According to HSE, AgCu7 (Cmmm) has a density of states within about 0.4 eV of the Fermi level of 0.220 states/eV per atom. At the HSE level, a neutral vacant Ge site (site 3 of 4) in Y$_3$Mn$_2$Ge$_7$ (P2/m) (24-atom supercell) shows a density of states within about 0.4 eV of the Fermi level of 0.391 states/eV per atom, a spin polarisation near the Fermi level of -16.06 %, a net spin moment of the cell of 11.79 μB and a largest spin moment on one atom of 3.555 μB. At the r²SCAN+SOC level, Ta2Al (I41/amd) (remark: doubtful: the average over energy may be far from the value at the Fermi level itself, and can even change the other way) shows a density of states within about 0.4 eV of the Fermi level of 0.475 states/eV per atom. At the MS-PBEl level, MgLaRh$_4$ (F$\bar{4}$3m) shows a density of states within about 0.4 eV of the Fermi level of 0.941 states/eV per atom. At the r²SCAN level, Hf5TaC4N2 (P-3m1) shows a density of states within about 0.4 eV of the Fermi level of 0.178 states/eV per atom. At the BEEF-vdW level, O substituting for N in Hf4BN2 (Cmcm) (1 in 12) shows a density of states within about 0.4 eV of the Fermi level of 0.367 states/eV per atom. According to GGA-PBEsol, a neutral Se interstitial in Co4AgSe8 (I-4m2) (26-atom cell) has a density of states within about 0.4 eV of the Fermi level of 0.517 states/eV per atom. According to GGA-PBEsol, a neutral vacant As site (8-fold site) in Ca$_6$As$_3$O$_2$ (I4/mmm) (33-atom supercell) has a density of states within about 0.4 eV of the Fermi level of 0.147 states/eV per atom. According to GGA-PBEsol, Fe2Co2Pd4As3P (Fmm2) has a density of states within about 0.4 eV of the Fermi level of 0.846 states/eV per atom, a shear modulus (Hill average) of 48.77 GPa, a Young's modulus (Hill average) of 134.8 GPa, a highest zone-centre vibration of the computed cell of 427.4 cm⁻¹, an energy of mixing from FeCoPd2P2 and FeCoPd2As2 in the P-4m2 structure of 4.458 meV/atom and a Poisson's ratio (Hill average) of 0.381. At the HSE12s level, NbSn$_5$ (Pmma) shows a density of states within about 0.4 eV of the Fermi level of 0.387 states/eV per atom. According to AM05, TaIr$_2$Cu (P4/mmm) has a density of states within about 0.4 eV of the Fermi level of 0.290 states/eV per atom. According to r²SCAN+D3(BJ)-ATM, Al-site Pd in NiAs-type aluminum phosphide (P6$_3$/mmc) (1 of 24 replaced) has a density of states within about 0.4 eV of the Fermi level of 0.141 states/eV per atom. At the GGA-PBEsol level, Au substituting for Ni (site 4 of 4) in Fe3Co2Ni7 (Pmmm) (7.14% Au) shows a density of states within about 0.4 eV of the Fermi level of 0.860 states/eV per atom, a spin polarisation near the Fermi level of -56.16 %, a net spin moment of the cell of 31.14 μB and a largest spin moment on one atom of 2.788 μB. According to r²SCAN+SOC, Sc7WSi16 (P-1) (close pair) has a density of states within about 0.4 eV of the Fermi level of 0.301 states/eV per atom. According to r²SCAN+D3(BJ), Te-site Sb in Zr$_4$S$_2$Se$_5$Te (P3m1) (1 of 4 replaced) has a density of states within about 0.4 eV of the Fermi level of 0.171 states/eV per atom. According to r²SCAN, W substituting for Mo in MoCu2Al6 (P-3m1) (1 in 4) has a density of states within about 0.4 eV of the Fermi level of 0.380 states/eV per atom.